HSE06 predicts that a N interstitial defect in m-zirconia (charge 0, spin 1/2, about C1 symmetry, nucleus: Zr with 7 O at 2.08 to 2.32 Å and 1 N at 2.22 Å, 2.22 Å from the atom with the most spin) (remark: this charge is never the stable one; the isotropic part is numerically unsure by about 3 MHz; the isotropic part lacks core polarization) has an a_iso(⁹¹Zr) of 6.51 MHz.